First-principles data

With HSE06 hybrid DFT, we obtain for a (10-10) slab of Zr6GeBi2 (P-62m) (film thickness 19.8 Å) a theoretical band gap of 0.0 eV. With HSE06 hybrid DFT, we obtain for SrCaW2O8 (P2) a theoretical band gap of 4.8 eV. Calculations on the (100) surface of CsRbBr2F2 (I4mm) (4.2 Å film) with HSE06 hybrid DFT yield a theoretical band gap of 3.9 eV. With r2SCAN meta-GGA, we obtain for Y4AuCu2Zn (R-3m) a theoretical band gap of 0.0 eV. Calculations on β-thulium disilicate with HSE06 hybrid DFT (remark: not the ground state) yield a theoretical band gap of 5.7 eV. With DFT (PBEsol), we obtain for a (10-10) slab of La3CoGa3Ge2 (P-62m) (film thickness 6.2 Å) a theoretical band gap of 0.0 eV. Calculations on a (101) slab of Ti5Ru4Zn (P4/mmm) (film thickness 9.0 Å) with HISS yield a theoretical band gap of 0.0 eV. Calculations on PtNi2Ag3O6 (C2/m) with HSE06 hybrid DFT yield a theoretical band gap of 0.0 eV. Calculations on a (100) film of Zn2InAl2 (about 10 Å thick (on the ordered crystal's own axes)) with HSE06 hybrid DFT yield a theoretical band gap of 0.0 eV. With r2SCAN meta-GGA, we obtain for the (001) surface of Tl2ReCl2Br4 (C2/m) (11.8 Å film) (remark: not the ground state) a theoretical band gap of 1.5 eV. Calculations on a (11-20) slab of Mg2CdHgSe4 (P3m1) (film thickness 8.6 Å) with HSEsol yield a theoretical band gap of 2.4 eV. Calculations on TiTaCo2 (P4/mmm) with HSE06 hybrid DFT yield a theoretical band gap of 0.0 eV. With r2SCAN meta-GGA, we obtain for a (11-20) slab of ScTaN2 (P63/mmc) (film thickness 7.6 Å) a theoretical band gap of 0.0 eV. Calculations on a (110) slab of AuAgIn (I4mm) (film thickness 9.0 Å) with HSE06 hybrid DFT yield a theoretical band gap of 0.0 eV. Calculations on a (110) slab of CuAsO4 (I41md) (film thickness 6.7 Å) with HSE06 hybrid DFT yield a theoretical band gap of 1.5 eV. Calculations on a (110) slab of Co4Cu (I4/m) (film thickness 11.7 Å) with HSE06 hybrid DFT yield a theoretical band gap of 0.0 eV.